Simulation summary

## Pt2CuAg (P4/mmm)
EAM (force field) results
incompressibility: 215 GPa